Simulation summary

According to r2SCAN, trigonal Al12CaSi4O27 (space group P-3, no. 147) has a r.m.s. amplitude of thermal vibration of O along the c-axis at T = 298 K of 0.061 Å and a square root of the mean-square displacement (MSD) of O along an axis normal to c at 298 K of 0.059 Å. According to r2SCAN, juangodoyite Na2CuC2O6 has a square root of the a-axis mean-square displacement of Na at 298 K of 0.127 Å, a u_rms(Na) along b at 298 K of 0.133 Å, a r.m.s. amplitude of thermal vibration of Na along the c-axis at T = 298 K of 0.139 Å, a square root of the a-axis mean-square displacement of Cu at 298 K of 0.108 Å, a u_rms(Cu) along b at 298 K of 0.087 Å and a r.m.s. amplitude of thermal vibration of Cu along the c-axis at T = 298 K of 0.098 Å. At the r2SCAN level, tetragonal molybdenum iron boride (Mo2FeB2) (space group P4/mbm, no. 127) shows a r.m.s. amplitude of thermal vibration of Mo along the c-axis at T = 298 K of 0.046 Å, a square root of the mean-square displacement (MSD) of Mo along an axis normal to c at 298 K of 0.047 Å, a r.m.s. amplitude of thermal vibration of Fe along the c-axis at T = 298 K of 0.065 Å, a square root of the mean-square displacement (MSD) of Fe along an axis normal to c at 298 K of 0.052 Å, a r.m.s. amplitude of thermal vibration of B along the c-axis at T = 298 K of 0.060 Å and a square root of the mean-square displacement (MSD) of B along an axis normal to c at 298 K of 0.065 Å. At the r2SCAN level, orthorhombic CoMn2Ge (space group Imm2, no. 44) shows a square root of the a-axis mean-square displacement of Mn at 298 K of 0.089 Å, a u_rms(Mn) along b at 298 K of 0.076 Å, a r.m.s. amplitude of thermal vibration of Mn along the c-axis at T = 298 K of 0.077 Å, a square root of the a-axis mean-square displacement of Co at 298 K of 0.092 Å, a u_rms(Co) along b at 298 K of 0.076 Å and a r.m.s. amplitude of thermal vibration of Co along the c-axis at T = 298 K of 0.082 Å. According to r²SCAN+U, rhombohedral NiMgLa2O6 (space group R-3, no. 148) has a r.m.s. amplitude of thermal vibration of O along the c-axis at T = 298 K of 0.093 Å and a square root of the mean-square displacement (MSD) of O along an axis normal to c at 298 K of 0.085 Å. According to r2SCAN, Mg3Nb6O11 (space group P-3m1) has a r.m.s. amplitude of thermal vibration of Mg along the c-axis at T = 298 K of 0.064 Å, a square root of the mean-square displacement (MSD) of Mg along an axis normal to c at 298 K of 0.071 Å, a r.m.s. amplitude of thermal vibration of Nb along the c-axis at T = 298 K of 0.051 Å, a square root of the mean-square displacement (MSD) of Nb along an axis normal to c at 298 K of 0.051 Å, a r.m.s. amplitude of thermal vibration of O along the c-axis at T = 298 K of 0.068 Å and a square root of the mean-square displacement (MSD) of O along an axis normal to c at 298 K of 0.069 Å. According to r²SCAN+rVV10, Rb2Th2S5 (space group Cmce) has a square root of the a-axis mean-square displacement of S at 298 K of 0.102 Å, a u_rms(S) along b at 298 K of 0.102 Å and a r.m.s. amplitude of thermal vibration of S along the c-axis at T = 298 K of 0.101 Å. According to r²SCAN+rVV10, rhombohedral Al2MgSe2S2 (space group R-3m, no. 166) has a r.m.s. amplitude of thermal vibration of S along the c-axis at T = 298 K of 0.100 Å and a square root of the mean-square displacement (MSD) of S along an axis normal to c at 298 K of 0.103 Å.